Calculated properties

ordered ZrS₁.₅Se₀.₅ (#44) by MACE-MPA-0 (machine-learned potential) (remark: without LO-TO splitting) -> maximum zone-center phonon frequency (no LO-TO splitting) 304 cm⁻¹